Calculated properties

phonons alone in r2SCAN, at 300 K gives K3H (P-3m1) a mean free path of electrons at 300 K in r2SCAN of 45.7 nm.
phonons alone in r2SCAN, at 300 K predicts that ScNi2Si2 (I4/mmm) has a mean free path of electrons at 300 K in r2SCAN of 6.6 nm.
phonons alone in r2SCAN, at 300 K predicts that LiNiCuSi (F-43m) has a mean free path of electrons at 300 K in r2SCAN of 13.0 nm.
phonons alone in r2SCAN, at 300 K gives NiCuZn (P4mm) a mean free path of electrons at 300 K in r2SCAN of 24.2 nm.